First-principles data

Ru4BiPb3O14 (C2); DFT-r2SCAN; heat of formation: -1.20 eV/atom
2H-WS2 (P63/mmc), (0001) surface; DFT-r2SCAN; E_surf: 0.04 J/m2
GaCo8Ca4KGe7 (I4mm); r2SCAN+rVV10; bulk modulus B: 38 GPa
TcPbO3 (Imma); DFT-r2SCAN; cell volume per atom: 12.6 Å3/atom
Pd2NiCa2 (Immm); DFT-r2SCAN; bulk modulus B: 78 GPa
KSrBiB2O6 (P2_1/m); DFT-HSE06; calculated smallest direct band-gap energy Eg,dir: 4.42 eV
Mn7As6O20H8 (R-3), scheme: MBD-FI, parts: layers; HSE06+TS (on r2SCAN+U+rVV10's structures); interlayer binding energy at the HSE06+TS level: 12.5 meV Å⁻²
ScLaN2 (P6_3/mmc); DFT-r2SCAN; calculated band gap Eg: 0.61 eV
TiHgO3 (R-3), substitutional N impurity at the O site (NO); the study of a defect (r2SCAN+rVV10, along one configuration coordinate); width of the acceptor-related luminescence band at room temperature: 0.51 eV; Huang-Rhys factor of the defect: 12.3
Y15Ga3TeS11 (P1); DFT-r2SCAN; heat of formation: -1.93 eV/atom
Ni2TiRe2TeO14 (P3), (0001) surface; HSE06, as a correction to r2SCAN+U+rVV10 (remark: from the mean of two unlike faces); IP_HSE06: 9.90 eV; E_vac − E_CBM (HSE06, most stable face): 6.13 eV
Pd29Se4 (P4mm); DFT (LDA); cell volume per atom: 15.6 Å3/atom